Calculated properties

Compound, System, Functional, "Shortest O-Ru distance (adsorbate O, surface Ru) [Å]", Adsorbate C–H bond length [Å], Adsorbate C–O bond length [Å], Adsorbate O–H bond length [Å]
CH3OH adsorbed on Ru(10-15) precovered with 1.2 dmbd per nm², "1.69 nm² cell, dmbd: 2,3-dimethylbutadiene", rev-vdW-DF2, 2.23, 1.10, 1.45, 1.00